* HfInBiSe (P2): r2SCAN+rVV10 total magnetic moment per atom 0.00 μB per atom
* O6Pd2Ti (Cmmm): r2SCANh computed direct band gap 0.51 eV, computed E_gap with SO coupling 0.54 eV, volumetric mass density 6.32 g cm⁻³, formation energy ΔE_cp relative to the most competing phases 48 meV/atom
* Al2RhSe5 (R-3m): r2SCAN+rVV10 total magnetic moment per atom 0.00 μB per atom
* Fe2Li2O9Ru2 (P-3c1), (11-20) facet: r²SCAN γ_surf 1.20 J/m2
* Fe2HKMn4O12 (C2/m): r2SCAN+U atomic volume 10.6 Å³ per atom
* Nb2Si (I4/mcm): PBEsol+DMFT at 600 K with a fixed double counting minimum of the magnetic-ion character at the VBM and at the CBM (DMFT, 0 if gapless or if the gap is set by a wide band) 0.00 %
* CaC2 (calcium carbide) (P4_2/mnm), (100) facet: r²SCAN γ_surf 0.22 J/m2
* As2Ba3Mn2Te2 (I4/mmm): HSE06 computed E_gap with SO coupling 1.43 eV, volumetric mass density 5.67 g cm⁻³, formation energy ΔE_cp relative to the most competing phases 76 meV/atom
* ZnAl2B2ON4 (P21): r²SCAN enthalpy of formation -1.50 eV per atom
* CuLiMgSe4Sn (I-4): r2SCAN+rVV10 enthalpy of formation -0.84 eV per atom
* MgMo2O5 (Cmcm): r2SCAN+U atomic volume 12.6 Å³ per atom
* F22H6NRbSi2Sr (P1): r²SCAN computed electronic band gap 4.65 eV